Calculated properties

HSE06 predicts that cubic CeOSe (space group F-43m, #216) has a calculated smallest direct gap of 2.176 eV.
PBE gives monoclinic Al2InN3 (space group Cm, #8) (under biaxial strain of -2.4% in the (010) plane) a calculated smallest direct gap of 1.985 eV.
HSEsol gives tetragonal SnTi2Pb3O9 (space group P4/mmm, #123) (at a pressure of 12 GPa) a calculated smallest direct gap of 2.837 eV.
HSE06@PBE gives trigonal Zn2SSe (space group P3m1, #156) (under biaxial strain of -4.5% in the (0001) plane) a calculated smallest direct gap of 2.383 eV.
HSE06@PBE gives trigonal PbSnCaCl6 (space group P312, #149) (under biaxial strain of -1.2% in the (0001) plane) a calculated smallest direct gap of 3.818 eV.
PBE gives GeSiO4 (space group P21/c) (-0.5% uniaxial strain along [100]) a calculated smallest direct gap of 2.829 eV.
r²SCANh gives trigonal Zn2HgSeTe2 (space group P3m1, #156) a calculated smallest direct gap of 0.995 eV.
PBE0 gives orthorhombic Hg2CdTe3 (space group Imm2, #44) a calculated smallest direct gap of 0.979 eV.